DFT results

Formula & Symmetry & System & Functional & Remark & Result \\
\hline
γ-Y2Si2O7 & P21/c & O_i center, under the most favorable growth conditions for the defect & r²SCAN with HSE06 band edges & - & formation energy with Fermi level at valence band top (charge +2) 0.34 eV \\
ZrGe2O6 & C2/c & Sb on Ge's site, in the growth that favours it most & r²SCAN with HSE06 band edges & - & formation energy with Fermi level in mid gap 1.06 eV \\
Ca2MgNi9 & R-3m & - & r²SCAN with spin–orbit coupling & - & magnetic anisotropy constant 0.45 MJ/m³; magnetic anisotropy energy 0.051 meV per magnetic atom; magnetic anisotropy field 4.7 T; magnetic hardness parameter 3.11; bound on the energy product 12 kJ/m³ \\
VFeIr2 & P4/mmm & - & r²SCAN & - & quadrupole coupling size (V) 0.291 MHz \\
Hg2PdF4 & Immm & - & r²SCAN+rVV10 & - & field gradient Vzz (Hg) -29.5 ×10²¹ V/m²; field gradient's asymmetry (Hg) 0.10; quadrupole coupling size (Hg) 276 MHz; highest NQR line (Hg) 138 MHz \\
PbSe (110)/cubic LaAlO3 (110) & - & - & r²SCAN+rVV10 with HSE06 band edges & this method missed its lab check & conduction offset (film less substrate) -2.12 eV \\
Ag3MnSc3S8 & R-3m & - & r²SCAN with spin–orbit coupling & - & orbital moments (spins along c, Mn) 0.003 μB; orbital moments (spins along a, Mn) 0.003 μB \\
RaBiPtO6 & P312 & - & r²SCAN shifted to the HSE06 gap & - & direct absorption at 589 nm 7.6 per μm \\
Bi6SeO12 & R-3 & Sn_Bi center, chemical potentials set by the host's decomposition products & r²SCAN with HSE06 band edges & - & formation energy with Fermi level at valence band top (charge +1) -0.23 eV \\
CsIrP & P4/nmm & - & r²SCAN+rVV10 & - & quadrupole coupling size (Ir) 130 MHz; highest NQR line (Ir) 64.8 MHz; field gradient Vzz (P) -3.73 ×10²¹ V/m²; field gradient's asymmetry (P) 0.00 \\
monoclinic SrNb2O6 & - & Mn_Nb center, 4e site, x = 0.01, y = 0.53, z = 0.14, in the growth limit that most favours the defect & r²SCAN with HSE06 band edges & - & formation energy with Fermi level in mid gap 1.04 eV \\
NbFePd4 & Pmmm & - & r²SCAN with spin–orbit coupling & - & magnetic anisotropy constant 0.080 MJ/m³; magnetic anisotropy energy 0.045 meV per magnetic atom \\
Ba3Sr2InAl5 & P-6m2 & - & r²SCAN & - & quadrupole coupling size (In) 97.1 MHz; highest NQR line (In) 16.2 MHz \\
LaPtZn2Al & Imm2 & - & r²SCAN & - & field gradient Vzz (Pt) -9.04 ×10²¹ V/m²; field gradient's asymmetry (Pt) 0.79 \\
Ge7Si25 & P1 & - & r²SCAN with spin–orbit coupling & The undoped crystal's own electrons and holes change the coefficient by 10 μV/K or more up to 10¹⁸ per cm³ at 600 K and up to 10¹⁹ at 900 K, and the second set's often at heavier doping and lower temperature too. Those values hang on the gap, and on giving electrons and holes the same relaxation time. r2SCAN usually makes a gap too narrow. HSE06 gives these bands a gap of 1.03 eV & undoped conductivity over relaxation time (best conducting, 300 K) 7.5e-06 ×10¹⁸ per Ω m s; undoped conductivity over relaxation time (second, 300 K) 6.2e-06 ×10¹⁸ per Ω m s \\
PbTiO4 & I41md & electron carriers & HSE06 with spin–orbit coupling & - & highest power factor over relaxation time (with a coefficient of at least 100 microvolt per K, 300 K) 3.6 ×10¹⁰ W/(m K² s); highest power factor over relaxation time (with a coefficient of at least 100 microvolt per K, 600 K) 19 ×10¹⁰ W/(m K² s); highest power factor over relaxation time (with a coefficient of at least 100 microvolt per K, 900 K) 38 ×10¹⁰ W/(m K² s) \\